At the r²SCAN level, PdCu (C2/m) (remark: without LO-TO splitting) shows an ω$_{max}$(Γ) of 242 cm^-1.

According to r²SCAN, CsRhTe2 (R-3m) has a formation energy of -0.7 eV/atom.